Simulation summary

Compound & Symmetry & Functional & Magnetic moment [μB per atom] \\
\hline
cubic lithium yttrium germanide (LiYGe) & F-43m & r2SCAN & 0.0 \\